When Ti on Hf's site next to interstitial H in HfO2 (Pca21) (charge -3, spin 1, about C1 symmetry, nucleus: O with 3 Hf at 2.11 to 2.18 Å and 1 Ti at 2.18 Å, 2.18 Å from the atom with the most spin) is calculated with DFT-HSE06 (remark: the electron may be partly the host's own), the a_iso(¹⁷O) is 2.36 MHz, the ¹⁷O anisotropic HFCC A_aniso (A∥ = A_iso + 2A_aniso) is 0.52 MHz, the ¹⁷O nuclear quadrupole coupling e²Qq/h is -1.49 MHz, the η_Q is 0.36, the net unpaired spin inside the atomic Voronoi polyhedron is 0.031 electrons and the PAW-sphere s spin population of the atom is -0.001 electrons.